Simulation summary

- interstitial H near the interface of pseudomorphic Si₀.₇₅Ge₀.₂₅ on Si(001), 1.3 Å from interface 1 inside Si₀.₇₅Ge₀.₂₅, charge-dependent bonding: 2 Si at +1, 1 Si at -1: HSE (remark: one site in one model; its depth differs with its charge) total spin moment in charge state +1 0.00 μ_B, H–Si bond length, the shortest bond of the H atom, in charge state +1 1.59 angstrom, partial charge of the hydrogen atom from intrinsic atomic orbitals, charge state +1 -0.13 e
- single O atom on freestanding 1L h-BN with one V_N defect, transition state for passage through the defect, whose two faces differ after relaxation, one taken as the upper: RPBE-D3(0) on r2SCAN+rVV10 geometries net spin magnetic moment μ_s 1 μ_B
- V_N–Ga_B pair in isolated 1L h-BN: HSE (remark: such sites, shapes and spins missed their lab check) net magnetic moment from spin at q = +1 0.0 μ_B, nearest-neighbour Ga–N distance in charge state +1 1.79 angstrom, Ga Bader charge, charge state +1 1.12 e, net magnetic moment from spin at q = 0 1 μ_B, nearest-neighbour Ga–N distance in charge state 0 1.84 angstrom, Ga Bader charge, charge state 0 1.15 e
- Fe on Se's site in free-standing monolayer 2H-WSe2: HSE (remark: such sites, shapes and spins missed their lab check) net magnetic moment from spin at q = -1 5 μ_B, nearest-neighbour Fe–W distance in charge state -1 2.60 angstrom, Fe Bader charge, charge state -1 0.39 e
- model 2 of the a-SiO₂/a-InGaZnO₄ interface with a nearby O vacancy and added N, 0.5 Å into the a-InGaZnO₄ from interface 2: HSE (remark: one site in one model) total spin moment in charge state 0 1 μ_B, N–Si bond length, the shortest bond of the N atom, in charge state 0 1.718 angstrom, partial charge of the nitrogen atom from intrinsic atomic orbitals, charge state 0 -0.73 e, Hirshfeld spin moment of the N atom carrying the most spin, charge state 0 0.78 μ_B
- hydrogen at an interstitial site near the interface of nitrided SiO₂ with the polar basal faces of 4H-SiC, 4.9 Å into the 4H-SiC from interface 1, the Si face, (0001), of 4H-SiC against nitrided SiO2, bonded to 1 C + 1 Si at charge +1, bonded to 2 Si at charge -1: HSE (remark: one site in one model; its depth differs with its charge) total spin moment in charge state -1 0.00 μ_B, H–Si bond length, the shortest bond of the H atom, in charge state -1 1.737 angstrom, partial charge of the hydrogen atom from intrinsic atomic orbitals, charge state -1 -0.31 e
- an N dangling bond (backed by three Ga) near the interface of Al2O3 on GaN(0001), 1.3 Å into the GaN from interface 2, the N face, (000-1), of GaN against Al2O3: HSE (remark: one site in one model) total spin moment in charge state 0 1 μ_B, N–Ga bond length, the shortest bond of the N atom, in charge state 0 1.931 angstrom, partial charge of the nitrogen atom from intrinsic atomic orbitals, charge state 0 -0.57 e, Hirshfeld spin moment of the N atom carrying the most spin, charge state 0 0.76 μ_B
- near-interface Ga dangling bond backed by three N, Si₃N₄ on the polar faces of GaN, Si₃N₄/GaN interface 1, gallium-polar (0001) orientation of the GaN, 0.6 Å into the GaN: HSE (remark: one site in one model) total spin moment in charge state +1 0.00 μ_B, Ga–N bond length, the shortest bond of the Ga atom, in charge state +1 1.865 angstrom, partial charge of the gallium atom from intrinsic atomic orbitals, charge state +1 0.93 e
- zinc substituting for hafnium near the interface of amorphous HfO₂ on amorphous InGaZn₄O₇, at a depth of 1.0 Å in amorphous HfO₂ from interface 1, 5-fold coordinated by O: HSE (remark: one site in one model) total spin moment in charge state -2 0.00 μ_B, Zn–O bond length, the shortest bond of the Zn atom, in charge state -2 1.938 angstrom, partial charge of the zinc atom from intrinsic atomic orbitals, charge state -2 1.49 e
- interstitial titanium within the layer of free-standing single-layer 2H-MoSe₂: HSE (remark: the same atoms are lower as another defect; such sites, shapes and spins missed their lab check) net magnetic moment from spin at q = -1 1 μ_B, nearest-neighbour Ti–Mo distance in charge state -1 2.37 angstrom, Ti Bader charge, charge state -1 1.46 e
- interstitial H near the interface of SiO2 on Si(001) (model 2), 5.3 Å into the amorphous SiO2 from interface 1, bonded to 1 O at charge +1, bonded to 1 Si at charge -1: HSE (remark: one site in one model) total spin moment in charge state +1 0.00 μ_B, H–O bond length, the shortest bond of the H atom, in charge state +1 0.977 angstrom, partial charge of the hydrogen atom from intrinsic atomic orbitals, charge state +1 0.45 e
- O vacancy with 2 Al in place of Zr and Hf beside it near the interface of orthorhombic Hf0.5Zr0.5O2(100) on amorphous SiO2, depth into orthorhombic Hf₀.₅Zr₀.₅O₂ from interface 1: 0.7 Å: HSE (remark: one site in one model) total spin moment in charge state -1 1 μ_B, Hirshfeld spin moment of the Al atom carrying the most spin, charge state -1 0.41 μ_B
- V_O with added S near the a-Al₂O₃/a-InGaZnO₄ interface, 0.7 Å into the a-InGaZnO₄ from interface 2: HSE (remark: one site in one model) total spin moment in charge state 0 0.00 μ_B, S–Al bond length, the shortest bond of the S atom, in charge state 0 2.169 angstrom, partial charge of the sulfur atom from intrinsic atomic orbitals, charge state 0 -0.40 e
- near-interface Si dangling bond with three Si neighbours in Al:HfO₂/SiO₂/Si(001), 0.7 Å deep in Si, interface 1, top SiO₂/Si(001) interface: HSE (remark: one site in one model) total spin moment in charge state 0 1 μ_B, distance from the Si atom to its nearest bonded neighbour, Si, charge state 0 2.321 angstrom, partial charge of the silicon atom from intrinsic atomic orbitals, charge state 0 -0.04 e, Hirshfeld spin moment of the Si atom carrying the most spin, charge state 0 0.56 μ_B
- a-HfO₂/a-InGa₃Zn₂O₈ interface with a nearby oxygen vacancy, at a depth of 3.0 Å in amorphous HfO₂ from interface 2, 3-fold coordinated by Hf: HSE (remark: one site in one model) total spin moment in charge state +1 1 μ_B, shortest Hf···Hf separation across the vacancy, charge state +1 3.65 angstrom, Hirshfeld spin moment of the Hf atom carrying the most spin, charge state +1 0.34 μ_B
- interstitial tellurium within the layer of free-standing single-layer 2H-MoTe₂: HSE (remark: the same atoms are lower as another defect; the spin is unsure; may be a broken-symmetry spin state; such sites, shapes and spins missed their lab check) net magnetic moment from spin at q = 0 0.0 μ_B, net magnetic moment from spin at q = -2 2 μ_B
- a Ga dangling bond (backed by three N) near the interface of Si3N4 on the polar faces of Al0.25Ga0.75N, 0.6 Å into the Al0.25Ga0.75N from interface 1, the metal face, (0001), of Al0.25Ga0.75N against Si3N4: HSE (remark: one site in one model) total spin moment in charge state 0 1 μ_B, Ga–N bond length, the shortest bond of the Ga atom, in charge state 0 1.979 angstrom, partial charge of the gallium atom from intrinsic atomic orbitals, charge state 0 0.56 e, Hirshfeld spin moment of the Ga atom carrying the most spin, charge state 0 0.46 μ_B
- B on Si's site with added H near the interface of HfO2/SiO2 on Si0.75Ge0.25(001) strained to Si, 3.1 Å into the Si₀.₇₅Ge₀.₂₅ from interface 1, its upper (001) face against SiO₂: HSE (remark: one site in one model) total spin moment in charge state 0 0.00 μ_B
- near-interfacial (V_O + 2 H) defect in the a-Al₂O₃/bixbyite In₂O₃(001) heterostructure, site in bixbyite In₂O₃, depth 2.4 Å, origin at interface 1: HSE (remark: one site in one model; the passivant doesn't stay bonded at the defect; its depth differs with its charge) total spin moment in charge state +3 1 μ_B, Hirshfeld spin moment of the In atom carrying the most spin, charge state +3 0.18 μ_B
- oxygen vacancy with 2 incorporated hydrogen atoms near the interface of amorphous Al₂O₃ on amorphous InGaZn₄O₇, 0.4 Å into the a-Al₂O₃ from interface 2: HSE (remark: one site in one model) total spin moment in charge state +1 1 μ_B, Hirshfeld spin moment of the In atom carrying the most spin, charge state +1 0.43 μ_B
- Y_Mo-V_S defect pair in a free-standing 2H-MoS₂ monolayer: HSE (remark: may be a broken-symmetry spin state; such sites, shapes and spins missed their lab check) net magnetic moment from spin at q = 0 1 μ_B, net magnetic moment from spin at q = -1 0.0 μ_B, net magnetic moment from spin at q = -2 1 μ_B
- a-HfO₂/a-In₂O₃ interface with a nearby oxygen vacancy, at a depth of 6.5 Å in amorphous In₂O₃ from interface 1, 4-fold coordinated by In: HSE (remark: one site in one model) total spin moment in charge state +2 0.00 μ_B, shortest In···In separation across the vacancy, charge state +2 3.64 angstrom
- interstitial H near the interface of monoclinic HfO2(001) on amorphous SiO2, 1.5 Å into the amorphous SiO2 from interface 1, bonded to 1 O at charge +1, bonded to 1 Hf + 1 Si at charge -1: HSE (remark: one site in one model; the H stays a proton, with its electrons on the stack's own atoms) total spin moment in charge state 0 1 μ_B, H–O bond length, the shortest bond of the H atom, in charge state 0 0.962 angstrom, partial charge of the hydrogen atom from intrinsic atomic orbitals, charge state 0 0.44 e, Hirshfeld spin moment of the Hf atom carrying the most spin, charge state 0 0.33 μ_B
- Si dangling bond (backed by two Si and one Ge) with added F near the interface of SiO2 on Si0.75Ge0.25(110) strained to Si, in the Si₀.₇₅Ge₀.₂₅, 0.9 Å away from interface 2: HSE (remark: one site in one model) total spin moment in charge state 0 0.00 μ_B, F–Si bond length, the shortest bond of the F atom, in charge state 0 1.615 angstrom, partial charge of the fluorine atom from intrinsic atomic orbitals, charge state 0 -0.54 e